Q: What does PET-OMat-S (machine-learned potential) give for Co4SnGe in Pmc21?
A: The bulk modulus is 164 GPa.

Task: estimate the HSE result for orthorhombic Al4CuPt3 in Pmmm.
Answer: density of states within about 0.2 eV of the Fermi level 0.207 states/eV per atom